At the DFT-LDA level, the (1 1 0) facet of HgSe [Pmn2₁] (7.8 Å film) (remark: doubtful: it includes the strain energy of another functional's geometry) shows a surface energy of 0.14 J/m2.
At the PBEsol+D3 level, the (1 0 1) facet of Ga₂SnBi₂ [I4/mmm] (7.5 Å film) (remark: doubtful: it includes the strain energy of another functional's geometry) shows a surface energy of 0.62 J/m2.
According to DFT (PBEsol), the (112̄0) facet of AuAg₄In [P3m1] (5.9 Å film) has a surface energy of 0.92 J/m2.
According to DFT (PBEsol), the (112̄0) facet of InSnBi [P3m1] (6.8 Å film) has a surface energy of 0.37 J/m2.